Calculated properties

Q: What does DFT-r2SCAN give for the asymmetric 103° (2 -1 2)/(1 3 -4) bicrystal boundary in RhSi (MnP prototype)?
A: The interfacial excess volume per unit area is 0.11 Å, the minimum Si-Si distance is 2.42 Å, the minimum Si-Rh internuclear distance is 2.30 Å and the minimum Rh-Rh distance is 2.73 Å.

Task: estimate the DFT-PBEsol result for Cr on Rh's site next to a vacancy of Rh in Rh [Fm-3m] (in the lowest form on its migration path) (remark: this method missed its lab check).
Answer: lowest principal elastic dipole moment (positive sign: defect expands the lattice) -13.0 eV, intermediate eigenvalue of the elastic dipole tensor (positive for lattice expansion) -12.0 eV and largest principal value of the elastic dipole tensor (positive for lattice expansion) -11.8 eV

Q: What does HSE06 on r2SCAN geometries give for an O atom (bonded to 3 In; to 4 In without the defect; 2.80 Å from the defect) at an O vacancy (charge +2; the missing O was bonded to 4 In; nearest metals In at 2.2 Å, In at 2.5 Å, In at 2.6 Å, In at 2.6 Å and Zn at 2.9 Å) in In-Zn-O in the amorphous phase (In:Zn at. ratio 1:3) (remark: such values missed their lab check; a learned potential made the glass)?
A: The ¹⁷O quadrupolar coupling constant C_Q is -3.66 MHz.

Q: What does PBE0-D3(BJ)//ωB97X-D3(BJ) give for the gas-phase dissociative electron attachment e⁻ + GeMe2(iPr) → GeMe(iPr)⁻ + CH3 (remark: not checked against measurements)?
A: The thermochemical onset at 0 K is 1.45 eV.

Task: estimate the rev-vdW-DF2 result for Se-substitutional As in freestanding ML 2H-MoSe2 (remark: a lower bound, as the guest's own compounds aren't counted; not checked against measurements).
Answer: E_f(q = 0), Mo-rich, μ_As = μ(solid As) 0.71 eV and E_f(q = 0), Se-rich, μ_As = μ(solid As) 1.64 eV

Task: estimate the B3LYP-D4/C-PCM with no outer waters result for [Ni(C3H4N2)(OH)(H2O)4]⁺ in aqueous solution (octahedral, triplet, ligand bound by 1 ring N, protonated at ring N; ligand, in any protonation state: pyrazole).
Answer: O–H bond length for the most positively charged H 0.971 Å, zero-point energy (ZPE) 480.8 kJ mol⁻¹ and coordination number of Ni 6

Q: What does DFT-r2SCAN give for the jump of one solute Cr atom into a neighboring Ir vacancy in Ir [Fm-3m] (2.72 Å jump with fractional vector 0, 0.5, 0.5) (remark: not checked against measurements)?
A: The forward hop barrier is 1.56 eV.

Task: estimate the DFT-r2SCAN result for the F_O defect in amorphous InGaZnO4 (at an O site originally bonded to Ga at 1.89 Å, Zn at 2.02 Å, In at 2.18 Å, Fermi level at the conduction band minimum, against ½F2 and ½O2) (remark: a learned potential made the glass; not checked against measurements; one site in one model; in a larger cell the conduction band may take its electrons).
Answer: formation energy in charge state -1 1.80 eV

Task: estimate the r2SCAN+rVV10 result for I/NiAl(110) with 8.7 I atoms nm⁻² adsorbed on the originally clean surface (0.92 nm² cell) (remark: a rebuilt layer, which a real surface needn't reach; from a provisional projection).
Answer: mean ICOHP of the intact Al–Ni back bonds before modification, for surface Al bonded to 1 I of the added atoms -1.42 eV and mean ICOHP of remaining aluminum–nickel back bonds after the modification at surface Al attached to 1 added I -1.41 eV

Q: What does a collision-limit estimate on ωB97M-V//PBE0-D3(BJ) give for the gas-phase reaction Ag(NEtMe) → Ag + NEtMe (remark: not checked against measurements)?
A: The log10 of the upper limit to the high-pressure-limit rate constant (s⁻¹) at 200 °C is 3.0, the log10 of the upper limit to the high-pressure-limit rate constant (s⁻¹) at 300 °C is 5.3 and the log10 of the upper limit to the high-pressure-limit rate constant (s⁻¹) at 400 °C is 6.9.

Q: What does PBEsol on rescaled r2SCAN geometries give for a free-standing 2.95 nm thick (110) film of RuAl [Pm-3m] (14 atomic layers, with 7.9 F atoms/nm² adsorbed in an ordered layer on the top face) (remark: functionals differ widely on its moments)?
A: The largest local magnetic moment on any atom is 0.00 Bohr magnetons.

Task: estimate the rev-vdW-DF2 result for the dissociation of SiCl2I2* into SiCl2I* and I* on Si-terminated hexagonal MoSi2(10-11) (remark: not checked against measurements; the surface itself rearranges).
Answer: ΔE_r (each adsorbed species calculated separately) -1.38 eV

Task: estimate the RPBE on r2SCAN+rVV10 geometries result for single Mo atom on a pristine graphene monolayer without a substrate (remark: the same calculation in r2SCAN+rVV10 missed its lab check).
Answer: binding energy at the most stable site, relative to the free atom (positive = bound) -0.18 eV and energy at the top of the pass-through barrier, relative to the atom far from the sheet 6.80 eV

Task: estimate the harmonic transition-state theory on r2SCAN+rVV10//rev-vdW-DF2 result for the reaction H2* → 2 H* on Si-terminated CoSi2(111) precovered with 8.1 Cl per nm² (1.12 nm² cell) (remark: the same calculation in rev-vdW-DF2 missed its lab check on clean surfaces' barriers; the surface itself rearranges; DFT didn't follow the whole path).
Answer: log10(k_f/s⁻¹) at 200 °C -0.9, log10(k_f/s⁻¹) at 300 °C 1.1, log10(k_f/s⁻¹) at 400 °C 2.4, common logarithm of the rate constant of the back reaction in s⁻¹ per site, at 300 °C and unit coverages -1.6 and decadic logarithm of the reactive sticking coefficient at 300 °C in the absence of blocking by the layer -10.7

Q: What does r2SCAN+rVV10 give for an isolated slab with 6 metal-atom layers built from bulk ferroelectric Pca21 HfO2 in the (010) orientation (polar axis c, with 1 × (O replaced by 2 F) on each face per 26 Å² cell) (remark: not checked against measurements; the k-mesh can miss a band edge)?
A: The ionisation energy (mean of both faces) is 9.04 eV, the E_ea averaged over the two sides is 4.13 eV and the calculated energy gap (counting any surface states) is 4.91 eV.

Q: What does rev-vdW-DF2 give for solid In(C6H14NS)2Cl (C6H14NS has SMILES CN(C)CC(C)(C)[S-]) (molecular crystal, space group P212121, 4 formula units per primitive cell)?
A: The average In–Cl bond length is 2.465 Å, the average In–S bond length is 2.461 Å, the average In–N bond length is 2.472 Å, the intermolecular d_min(S···H) is 2.87 Å, the intermolecular d_min(Cl···H) is 2.83 Å and the shortest H···H contact between neighboring molecules is 2.23 Å.

Q: What does r2SCAN+rVV10 give for the etch step (*Si)2(*SiH)SiF + HF(g) → (*Si)2SiF2 + *SiH2 (HF breaking the Si-Si dimer bond; doped with As; As in place of a subsurface Si, two bonds from the site) on Si(100)-(2×1), with one H on each dimer atom (1.18 nm² cell) (remark: a state is metallic, and so sensitive to the k-mesh)?
A: The Δμ_⊥ per cell (initial surface → TS, outward positive) is 0.09 e Å, the net charge on the reacting F atom at the transition state from Hirshfeld population analysis is -0.09 e and the net charge on the reacting H atom at the transition state from Hirshfeld population analysis is 0.10 e.

Task: estimate the r2SCAN+rVV10//rev-vdW-DF2 result for a Cp adlayer on Si-terminated TaSi2(10-12) (2.04 nm² cell) (remark: not checked against measurements).
Answer: mean formation energy per adsorbate at 0.5 per nm², against CH4(g) and H2(g) 5.80 eV, mean formation energy per adsorbate at 1.0 per nm², against CH4(g) and H2(g) 5.83 eV, mean formation energy per adsorbate at 1.5 per nm², against CH4(g) and H2(g) 5.96 eV, mean formation energy per adsorbate at 2.0 per nm², against CH4(g) and H2(g) 6.07 eV, mean formation energy per adsorbate at 2.9 per nm², against CH4(g) and H2(g) 6.16 eV and mean formation energy per adsorbate at 3.4 per nm², against CH4(g) and H2(g) 6.24 eV

Task: estimate the rev-vdW-DF2 result for the reaction Al(CH3CH(CH2)CH3)2(CH2CHCH2)* → Al(CH3CH(CH2)CH3)2* + CH2CHCH2* on Al/Co-terminated CoAl(110) (remark: this method missed its lab check; a bond is so stretched that an adsorbate may be little more than its pieces; the program warned about an electronic state; no saddle, as the path falls straight to the products).
Answer: energy of the highest point on the proposed path relative to the adsorbed reactant 0.07 eV

Q: What does ωB97M-V//r2SCAN+rVV10 give for the reaction In(CH3)2* + F* + CH4(g) → In(CH3)3* + HF(g) at a top In atom (originally bonded to 6 F) on (01-12)-oriented InF3 surface (1.17 nm² cell) (remark: not checked against measurements; a state may be metastable)?
A: The reaction energy of ligand uptake is 2.20 eV.

Task: estimate the binary-encounter-Bethe (BEB) theory on Hartree-Fock orbitals with an ωB97M-V threshold result for gaseous InMe(SMe) (name: (methanethiolato)(methyl)indium) (remark: not checked against measurements).
Answer: total electron impact ionisation cross-section at 8 eV 0.144 Å², total electron impact ionisation cross-section at 10 eV 0.743 Å², total electron impact ionisation cross-section at 12 eV 1.81 Å², total electron impact ionisation cross-section at 15 eV 3.52 Å², total electron impact ionisation cross-section at 20 eV 6.70 Å² and total electron impact ionisation cross-section at 30 eV 10.7 Å²

Q: What does LC-ωPBE-D3(BJ)/SMD//B3LYP-D4 with no outer waters and a literature proton hydration energy give for H⁺ dissociation from aqueous [NbOF(OH)3(H2O)]⁻ to form [NbOF(OH)4]²⁻ (remark: the same calculation in ωB97M-V/SMD missed its lab check; the method's mean absolute error on like measurements is 4.1 log units)?
A: The pKa value at 25 °C is 16.2.

Q: What does DFT-r2SCAN give for oxygen vacancy near the a-ZrO2/a-SiO2 interface (2.7 Å into the amorphous ZrO2 from interface 1, at a site bonded to 3 Zr) (remark: one site in one model; includes a wider rearrangement of the stack; not converged with the cell's size; a lower structure may be missing; the same calculation in HSE06 missed its lab check)?
A: The defect effective U parameter centered on charge state +1 is 0.27 eV.

Task: estimate the HSE06-D3(BJ)//r2SCAN+rVV10 result for the reaction HfCl4 → HfCl3* + Cl* at a full inhibitor layer of acetylacetone (enol) (bound by Hacac + OH* → C5H7O2* + H2O; 2.8 per nm²) on wurtzite CoO(0001) with 5.7 bridging OH per nm² (a model of native cobalt oxide) (1.40 nm² cell) (remark: not checked against measurements; other bonds change too).
Answer: reaction energy with the products still adsorbed, referenced to the separated reactants -2.78 eV

Task: estimate the DFT-PBEsol result for a 5-atom Ti cluster on graphene (lowest form found, unreacted with the surface) (remark: the same calculation in r2SCAN+rVV10 missed its lab check).
Answer: energy gain per atom on clustering of isolated adatoms (positive if clustering is favourable) 1.77 eV, E_detach (one atom to an isolated adatom) 2.30 eV, ΔE per atom relative to bulk metal 1.95 eV, E_bind per atom, free-atom reference (positive = stable) 3.87 eV and dissociation energy into adsorbed 3-atom and 2-atom clusters 2.26 eV

Task: estimate the DD-PBE0 on HSE06 geometries result for As on Zn's site in wurtzite ZnO [P63mc] (charge +2, spin 1/2, about C3v symmetry, nucleus: As with 4 O at 1.79 to 1.86 Å, part of the defect and with the most spin) (remark: this charge is never the stable one; the isotropic part lacks core polarization).
Answer: Fermi contact hyperfine constant of ⁷⁵As 4834 MHz and ⁷⁵As anisotropic HFCC (A∥ − A_iso)/2 23.2 MHz

Q: What does RPBE//rev-vdW-DF2 give for CH2C(CH2)O* on Pt(111) (remark: the same calculation in rev-vdW-DF2 missed its lab check)?
A: The formation energy w.r.t. CH4(g) + H2O(g) + H2(g) is 4.18 eV.

Q: What does scalar-relativistic PBE0 give for an isolated neutral Si–Re atom pair (lowest electronic state found, relative to the separate atoms) (remark: not checked against measurements; lacks spin-orbit coupling, which matters here)?
A: The interatomic potential at 1.5 Å is 10.30 eV, the interatomic potential at 1.6 Å is 4.993 eV, the interatomic potential at 1.8 Å is -0.792 eV and the interatomic potential at 2 Å is -2.931 eV.

Q: What does r2SCAN+rVV10 give for wurtzite AlN co-doped with Zn (8.33% of cation sites) and Zr (8.33% of cation sites) ((0001) film at -3% biaxial strain, one quasi-random Al40Zn4Zr4N48 cell)?
A: The average effective coordination number of Al is 4.0, the mean interatomic distance from Al to its bonded neighbors is 1.868 Å, the average effective coordination number of Zn is 4.0, the mean interatomic distance from Zn to its bonded neighbors is 2.002 Å, the average effective coordination number of Zr is 4.0 and the mean interatomic distance from Zr to its bonded neighbors is 2.031 Å.

Q: What does DFT-HSE06 give for the C interstitial (C_i) in beta-Ga2O3 [C2/m, #12] (net spin 0 μB at charge 0 and 1 μB at charge -1, in a metastable form at charge 0)?
A: The (0/−1) thermodynamic transition level above the valence band edge is 3.64 eV and the (0/−1) thermodynamic transition level below the conduction band edge is 0.57 eV.

Q: What does RPBE//PBE0-D3(BJ) give for the gas-phase reaction SiH3N(C(CH3)(NCH(CH3)2))(CH(CH3)2) → SiH3N(C(CH3)(NCHCH3))(CH(CH3)2) + CH3 (remark: not checked against measurements)?
A: The enthalpy of reaction at 298 K is 255.6 kJ mol⁻¹.

Task: estimate the LC-ωPBE-D3(BJ)/SMD//B3LYP-D4 result for the aqueous cleavage of the Si-Si bond of SiH3-SiH3 (a cluster model of silicon) by two HF (3 further explicit waters, etchant at 1 mol/L, its parts already together, direct path with no adduct) (remark: this method missed its lab check).
Answer: ΔG‡ at 25 °C (maximum rise in G from the reactants or any prior minimum) 132.3 kJ mol⁻¹ and base-10 logarithm of the per-bond Eyring rate in s⁻¹ at 25 °C and a pre-associated etchant concentration of 1 mol L⁻¹ -10.4